{"compound": "a-Si2N2O", "system": "reaction Si-N + NH3 → Si-NH2 + H-N of one molecule with one Si-N bond, attack at Si bearing 1 O and 3 N, on one 1.87 Å bond picked for its low-lying product, the leaving N shared by 3 Si at 89° and 153° to the bond", "method": "PBE0-D3(BJ) on r2SCAN+rVV10 geometries", "remark": "a learned potential made the glass", "theoretical Γ-point band gap of the cell before the molecule is introduced [eV]": 4.96, "theoretical reactant-state energy gap of the cell at the Gamma point (molecule alongside) [eV]": 5.04, "theoretical E_g (supercell, Γ, product state) [eV]": 5.10}
{"compound": "a-HfO2 slab with 6.7 surface OH per nm²", "system": "reaction O-H* + HfCl4 → O-HfCl3* + HCl at a full inhibitor layer of iodoethane (bound by EtI → C2H5* + I*; 1.7 per nm²), less one molecule per cell,, 1.19 nm² supercell", "method": "HSE06-D3(BJ)//r2SCAN+rVV10", "remark": "not checked against measurements; one patch of a glass that a learned potential made", "apparent activation energy relative to the separated reactants [eV]": -1.18, "activation energy E_a referenced to the adsorbed state [eV]": 1.54, "inhibitor-induced shift in transition-state energy (inhibited minus uninhibited surface, each at its best site) [eV]": 0.59, "E(adsorbed products) − E(separated reactants) [eV]": -1.91, "E(separated products) − E(separated reactants) [eV]": -1.28}
{"compound": "Cl interstitial in amorphous In-Ga-Zn-O (In:Ga:Zn = 10:1:1)", "system": "site where it relaxes to chloride at q = -1, with a Cl–Zn bond of 2.37 Å and a Cl–In bond of 2.72 Å, Fermi level at the CBM, referenced to ½Cl2", "method": "HSE06 (relaxed in HSE06)", "remark": "a learned potential made the glass; not checked against measurements; one site in one model", "charged-state formation energy (q = -1) [eV]": -1.26}
{"compound": "amorphous Al2O3 with 7.2 OH per nm²", "system": "reaction pyrrole → NC4H4* + H* (by N-H scission), 1.11 nm² cell", "method": "ωB97M-V//r2SCAN+rVV10", "remark": "r2SCAN+rVV10 missed its lab check on barriers; includes a surface proton's move; one patch of a glass that a learned potential made; the slab has a lower form", "activation energy E_a referenced to the adsorbed state [eV]": 1.28}
{"compound": "the aqueous cleavage of the Si-C bond of Si(OSiH3)3-CH3 (a cluster model of a low-k organosilicate) by two HF", "system": "3 further explicit waters, etchant at 1 mol/L, its parts already together, associative path", "method": "ωB97M-V/SMD//B3LYP-D4", "remark": "this method missed its lab check; the change with temperature is unreliable", "ΔG‡ at 80 °C (maximum rise in G from the reactants or any prior minimum) [kJ mol⁻¹]": 189.4, "per-bond log10 TST rate (rate in s⁻¹) for 1 M preassociated etchant at T = 80 °C": -15.1}
{"compound": "a-SiO2 slab with 4.1 surface OH per nm²", "system": "reaction O-H* + MoO2Cl2 → O-MoO2Cl* + HCl at a full inhibitor layer of 1,3-dimethylimidazol-2-ylidene (bound by IMe + H* → C5H9N2*; 0.7 per nm²), 1.45 nm² supercell", "method": "rev-vdW-DF2//r2SCAN+rVV10", "remark": "not checked against measurements; includes a rearrangement of the surface; one patch of a glass that a learned potential made; the slab has a lower form", "E(separated products) − E(separated reactants) [eV]": 0.03}
{"compound": "pristine W(110)", "system": "reaction Hf(NMe2)4 → Hf(NMe2)3* + NMe2* (Hf(NMe2)4 = tetrakis(dimethylamido)hafnium) at a full inhibitor layer of 1,3-diisopropylimidazol-2-ylidene (bound by IiPr → C9H15N2* + ½ H2; 1.3 per nm²), 1.48 nm² supercell", "method": "rev-vdW-DF2//r2SCAN+rVV10", "remark": "not checked against measurements; from a constrained structure, not a true saddle; the top may be a constrained point on the way into the layer", "apparent activation energy relative to the separated reactants [eV]": -0.01, "activation energy E_a referenced to the adsorbed state [eV]": 0.92, "inhibitor-induced shift in transition-state energy (inhibited minus uninhibited surface, each at its best site) [eV]": 2.99}
{"compound": "gaseous Si(NH2)3", "system": "name: triamidosilicon", "method": "ωB97X-D3(BJ)", "zero-point vibrational energy (ZPVE) [eV]": 2.134}
{"compound": "RhAl (rhodium aluminide)", "space_group": "Pm-3m, No. 221", "system": "free-standing (110) slab, 0.84 nm thick,, d = 4 ML, current parallel to [1-10], T = 300 K", "method": "PBEsol + non-self-consistent spin-orbit coupling on rescaled r2SCAN geometries", "remark": "not checked against measurements", "ballistic conductance per unit width [G₀/nm]": 4.26, "G_ballistic/A [×10¹⁵ S/m²]": 0.393, "ballistic G/A as a fraction of the bulk value": 0.932, "fraction of bulk conductivity at the same constant scattering time": 0.754}
{"compound": "a-Si:H with 10 at.% H (H12Si108 model)", "system": "reaction Si-H + HF → Si-F + H2 of one molecule with one Si-H bond, at one 1.5 Å bond picked for a low product, with the attacked Si bonded to 1 H and 3 Si, and the leaving H to 1 Si", "method": "rev-vdW-DF2 on r2SCAN+rVV10 geometries", "remark": "not checked against measurements; a learned potential made the glass; some cells of the glass have a lower form", "energy of the pre-reaction complex relative to the gas-phase molecule and the bare glass [eV]": -0.30}
{"compound": "RhSi thermal ALD with sequential [RhCl(PF3)2]2 and SiH3N(CH3)2 pulses on Si-terminated RhSi(011) (MnP-type cell with b < a < c)", "system": "doses: 10 Pa for 2 s then 100 Pa for 10 s, with 5 s purges", "method": "a mean-field microkinetic model on optB88-vdW//rev-vdW-DF2 (worse than guessing on published processes)", "remark": "this model missed its lab check; growth from the precursor alone may be false; some by-products' volatility is assumed; saturation is unsure, as dense layers rebuild the surface; self-limited growth, with solid C favoured", "net Rh growth per cycle at 300 °C [atoms/nm²]": 4.2, "net Si growth per cycle at 300 °C [atoms/nm²]": 5.6}
{"compound": "zinc-blende GaP", "space_group": "F-43m", "system": "interstitial Cu, in the lowest form on its migration path", "method": "PBEsol", "remark": "not checked against measurements", "trace of the relaxation volume tensor for q = +1, E_F at the VBM [Å3]": 8.7, "relaxation volume ΔV_rel of the +1 charge state, Fermi energy at the conduction band edge [Å3]": 5.3}